When the gas-phase dissociative electron attachment e⁻ + GeH3(OiPr) → GeH2(OiPr) + H⁻ is calculated with B2GP-PLYP-D3(BJ)//ωB97X-D3(BJ) (remark: not checked against measurements), the thermochemical threshold energy at 0 K is 2.92 eV.

We ran B2GP-PLYP-D3(BJ)//ωB97X-D3(BJ) on the gas-phase dissociative electron attachment e⁻ + TiMeF3 → TiF3 + CH3⁻ (remark: not checked against measurements) and found that its thermochemical threshold energy at 0 K is 2.48 eV.

We ran B2GP-PLYP-D3(BJ)//ωB97X-D3(BJ) on the gas-phase dissociative ionization e⁻ + MoO2(OMe)2 → MoO2(OMe)⁺ + OCH3 + 2 e⁻ (remark: not checked against measurements) and found that its thermochemical threshold energy at 0 K is 12.59 eV.

When the ionizing electron–IrH(CO)2 collision in the gas phase that yields the IrH(CO) cation, a neutral CO fragment and 2 free electrons is calculated with CCSD(T)//ωB97X-D3(BJ) (remark: not checked against measurements), the thermochemical threshold energy at 0 K is 10.35 eV.

We ran B2GP-PLYP-D3(BJ)//ωB97X-D3(BJ) on TeOF3⁻ formation by electron attachment to gas-phase TeOF4 with loss of a neutral fluorine atom (remark: not checked against measurements) and found that its thermochemical threshold energy at 0 K is -1.63 eV.

We ran PBE0-D3(BJ)//ωB97X-D3(BJ) on the gas-phase dissociative ionization e⁻ + LaCl2(SMe) → LaCl2⁺ + SMe + 2 e⁻ (remark: not checked against measurements) and found that its thermochemical threshold energy at 0 K is 9.60 eV.

When the gas-phase dissociative electron attachment e⁻ + ZnCl(OEt) → Zn(OEt) + Cl⁻ is calculated with PBE0-D3(BJ)//ωB97X-D3(BJ) (remark: not checked against measurements), the thermochemical threshold energy at 0 K is 0.90 eV.

We ran PBE0-D3(BJ)//ωB97X-D3(BJ) on the gas-phase dissociative electron attachment e⁻ + Ni(CO)3(PH3) → Ni(CO)2(PH3)⁻ + CO (remark: not checked against measurements; the double hybrid and the other functionals disagree) and found that its thermochemical threshold energy at 0 K is 0.58 eV.

When the gas-phase reaction e + TeO → Te⁺ + O + 2e is calculated with PBE0-D3(BJ)//ωB97X-D3(BJ) (remark: not checked against measurements), the thermochemical threshold energy at 0 K is 12.67 eV.

When the gas-phase DEA reaction GeH2F + e⁻ → GeHF + H⁻ is calculated with PBE0-D3(BJ)//ωB97X-D3(BJ) (remark: not checked against measurements), the thermochemical threshold energy at 0 K is 1.28 eV.

When the gas-phase dissociative ionization e⁻ + ZnCl2(py) → ZnCl2⁺ + pyridine + 2 e⁻ (py: pyridine) is calculated with ωB97M-V//ωB97X-D3(BJ) (remark: not checked against measurements), the thermochemical threshold energy at 0 K is 12.83 eV.

When the gas-phase ion-pair formation e⁻ + 1-C4H8 → C2H5⁺ + C2H3⁻ + e⁻ (parent molecule: 1-butene) is calculated with CCSD(T)//ωB97X-D3(BJ) (remark: not checked against measurements), the thermochemical threshold energy at 0 K is 11.64 eV.